Calculated properties

* ZrSe [I41md], (103) surface: r²SCAN+rVV10 surface energy 1.65 J/m2
* ScTiCo₂Si₂ (101̄) surface [P2₁/m, monoclinic]: DFT (r2SCAN) surface energy 1.88 J/m2
* SnTa₄O₁₁ (112̄3) surface [P6₃22, hexagonal]: DFT (r2SCAN) surface energy 1.05 J/m2
* HfCu (130) surface [Cmcm, orthorhombic]: DFT (r2SCAN) surface energy 1.85 J/m2
* beryllium sulphide (BeS) [Cc, monoclinic], (021)-oriented surface: DFT (r2SCAN) surface energy 0.78 J/m2
* ZnIn₈Al₆SiP₁₆ (100) surface [P4̄, tetragonal], alt. termination: r²SCAN+rVV10 (remark: may be polar) surface energy 1.04 J/m2
* HfRuIrIn (100) surface [F4̄3m, cubic]: DFT (r2SCAN) surface energy 2.48 J/m2
* Mg₂CdTeSe₂ (100) surface [Cmc2₁, orthorhombic]: r²SCAN+rVV10 surface energy 0.44 J/m2
* Mg₁₂Zn₇Al₂ (113) surface [Cmmm, orthorhombic]: DFT (r2SCAN) surface energy 0.81 J/m2
* Cu₃In₅Sb₂S₆ (111) surface [I4̄3m, cubic]: DFT (r2SCAN) (remark: may be polar) surface energy 0.52 J/m2
* NiMn₄O₅ (310) surface [I4/m, tetragonal]: r²SCAN+U surface energy 0.85 J/m2
* YAlO3 [Pnma], (001) surface: DFT (r2SCAN) surface energy 1.81 J/m2
* MgAg₃ (100) surface [I4/mmm, tetragonal]: DFT (r2SCAN) surface energy 1.02 J/m2
* KCu3O4 [Pm-3n], (211) surface: r²SCAN+U+rVV10 surface energy 0.37 J/m2
* Li12Ag12Cu10Se3I32 [P2], (001) surface: r²SCAN+rVV10 surface energy 0.07 J/m2
* Li₂Zr₃N₄ (0001) surface [P3m1, trigonal]: DFT (PBEsol) surface energy 0.23 J/m2